NiPtIn4 (P4/mmm) | DFT (r2SCAN) | Ni 3d orbital occupancy per atom 8.9 | band center ε_3d − E_F of occupied Ni states -1.72 eV | Pt 5d orbital occupancy per atom 9.0 | band center ε_5d − E_F of occupied Pt states -3.48 eV | In 5s orbital occupancy per atom 1.1 | band center ε_5s − E_F of occupied In states -5.84 eV
Ti2CrSe4 (C2/m, #12) | DFT (r2SCAN) | Cr 3d orbital occupancy per atom 4.8 | band center ε_3d − E_F of occupied Cr states -2.51 eV | Ti 3d orbital occupancy per atom 2.8 | band center ε_3d − E_F of occupied Ti states -2.44 eV | Se 4p orbital occupancy per atom 4.6 | band center ε_4p − E_F of occupied Se states -3.83 eV
BaYPt2Zn2 (P-3m1) | DFT (r2SCAN) | Ba 5p orbital occupancy per atom 6.0 | band center ε_5p − E_F of occupied Ba states -13.85 eV | Y 4d orbital occupancy per atom 2.3 | band center ε_4d − E_F of occupied Y states -2.97 eV | Pt 5d orbital occupancy per atom 9.3 | band center ε_5d − E_F of occupied Pt states -3.14 eV
InSe (Pnnm) | r2SCAN+rVV10 | In 5s orbital occupancy per atom 1.1 | centroid of the occupied In 5s PDOS (E_VBM = 0) -5.22 eV | In 5p orbital occupancy per atom 1.6 | Se 4p orbital occupancy per atom 4.5 | centroid of the occupied Se 4p PDOS (E_VBM = 0) -2.61 eV
In4PtRhSr2 (Amm2, #38) | DFT (r2SCAN) | Rh 4d orbital occupancy per atom 8.6 | band center ε_4d − E_F of occupied Rh states -1.96 eV | Pt 5d orbital occupancy per atom 9.2 | band center ε_5d − E_F of occupied Pt states -3.21 eV | In 5s orbital occupancy per atom 1.2 | band center ε_5s − E_F of occupied In states -5.64 eV
Ga2NiSc (Cmcm, #63) | DFT (r2SCAN) | Ga 4p orbital occupancy per atom 2.4 | band center ε_4p − E_F of occupied Ga states -3.25 eV
Be2KRbCl6 (C2/c, #15) | r2SCAN+rVV10 | Rb 4p orbital occupancy per atom 6.0 | centroid of the occupied Rb 4p PDOS (E_VBM = 0) -8.18 eV | K 3p orbital occupancy per atom 6.0 | centroid of the occupied K 3p PDOS (E_VBM = 0) -11.12 eV | Cl 3p orbital occupancy per atom 5.5 | centroid of the occupied Cl 3p PDOS (E_VBM = 0) -1.26 eV
KAgTeF6 (P3) | DFT (r2SCAN) | Te 5p orbital occupancy per atom 1.5 | centroid of the occupied Te 5p PDOS (E_VBM = 0) -5.67 eV | F 2p orbital occupancy per atom 5.6 | centroid of the occupied F 2p PDOS (E_VBM = 0) -3.63 eV
Ba4PSe2Cl (P2/m, #10) | r2SCAN+rVV10 | Cl 3p orbital occupancy per atom 5.8 | centroid of the occupied Cl 3p PDOS (E_VBM = 0) -5.33 eV
Sn3Pt4Sr2As (P-4m2, #115) | DFT (r2SCAN) | As 4s orbital occupancy per atom 1.8 | band center ε_4s − E_F of occupied As states -11.44 eV | As 4p orbital occupancy per atom 3.7 | band center ε_4p − E_F of occupied As states -3.89 eV
SnNi2Y (P63/mmc, #194) | DFT (r2SCAN) | Sn 5p orbital occupancy per atom 3.1 | band center ε_5p − E_F of occupied Sn states -3.18 eV
ZnMg3La (P21/m, #11) | DFT (r2SCAN) | La 5d orbital occupancy per atom 3.0 | band center ε_5d − E_F of occupied La states -1.55 eV | La 4f orbital occupancy per atom 0.1 | band center ε_4f − E_F of occupied La states -0.97 eV | Zn 3d orbital occupancy per atom 10 | band center ε_3d − E_F of occupied Zn states -7.44 eV
Zr7Am2O16 (R-3, #148) | DFT (r2SCAN) | O 2p orbital occupancy per atom 4.9 | centroid of the occupied O 2p PDOS (E_VBM = 0) -6.12 eV
In2Cu2PdNiTi2 (P-4m2, #115) | DFT (r2SCAN) | Cu 3d orbital occupancy per atom 9.7 | band center ε_3d − E_F of occupied Cu states -3.38 eV | In 5s orbital occupancy per atom 1.2 | band center ε_5s − E_F of occupied In states -6.72 eV | In 5p orbital occupancy per atom 2.8 | band center ε_5p − E_F of occupied In states -3.24 eV
Nb6VMo5 (Immm) | DFT (r2SCAN) | Nb 4d orbital occupancy per atom 4.2 | band center ε_4d − E_F of occupied Nb states -2.08 eV | V 3d orbital occupancy per atom 3.8 | band center ε_3d − E_F of occupied V states -1.45 eV | Mo 4d orbital occupancy per atom 5.3 | band center ε_4d − E_F of occupied Mo states -2.01 eV
LaScP (P4/nmm) | DFT (r2SCAN) | P 3p orbital occupancy per atom 3.9 | band center ε_3p − E_F of occupied P states -3.32 eV
RhTl2NaF6 (Fm-3m, #225) | DFT (r2SCAN) | Tl 6s orbital occupancy per atom 1.9 | centroid of the occupied Tl 6s PDOS (E_VBM = 0) -2.94 eV | Tl 6p orbital occupancy per atom 0.4 | centroid of the occupied Tl 6p PDOS (E_VBM = 0) -4.23 eV | Rh 4d orbital occupancy per atom 7.1 | centroid of the occupied Rh 4d PDOS (E_VBM = 0) -1.83 eV
Bi4InLa2 (P-4m2, #115) | r2SCAN+rVV10 | La 5d orbital occupancy per atom 2.1 | La 4f orbital occupancy per atom 0.2 | band center ε_4f − E_F of occupied La states -1.63 eV | In 5s orbital occupancy per atom 1.2 | band center ε_5s − E_F of occupied In states -6.31 eV | In 5p orbital occupancy per atom 1.9
BaCuAgSn2 (I-4m2) | DFT (r2SCAN) | Ba 5p orbital occupancy per atom 6.0 | band center ε_5p − E_F of occupied Ba states -13.56 eV | Cu 3d orbital occupancy per atom 9.8 | band center ε_3d − E_F of occupied Cu states -2.78 eV | Ag 4d orbital occupancy per atom 9.8 | band center ε_4d − E_F of occupied Ag states -5.17 eV
AlIr2Ca2 (Immm, #71) | DFT (r2SCAN) | Ir 5d orbital occupancy per atom 8.5 | band center ε_5d − E_F of occupied Ir states -2.36 eV | Al 3p orbital occupancy per atom 2.3 | band center ε_3p − E_F of occupied Al states -3.11 eV
YScIr (C2/m) | DFT (r2SCAN) | Y 4d orbital occupancy per atom 2.0 | band center ε_4d − E_F of occupied Y states -2.11 eV | Sc 3d orbital occupancy per atom 1.8 | band center ε_3d − E_F of occupied Sc states -2.34 eV | Ir 5d orbital occupancy per atom 8.2 | band center ε_5d − E_F of occupied Ir states -2.81 eV
AgRb2SbCl6 (P21/c, #14) | r2SCAN+rVV10 | Sb 5p orbital occupancy per atom 2.0 | Cl 3p orbital occupancy per atom 5.6 | centroid of the occupied Cl 3p PDOS (E_VBM = 0) -3.23 eV
AgOsTh2 (P21/m, #11) | DFT (r2SCAN) | Th 6d orbital occupancy per atom 2.8 | band center ε_6d − E_F of occupied Th states -2.29 eV | Th 5f orbital occupancy per atom 0.5 | band center ε_5f − E_F of occupied Th states -1.86 eV | Os 5d orbital occupancy per atom 7.0 | band center ε_5d − E_F of occupied Os states -2.28 eV
AgCoIrF6 (P-31c) | r2SCAN+U | F 2p orbital occupancy per atom 5.6 | centroid of the occupied F 2p PDOS (E_VBM = 0) -5.44 eV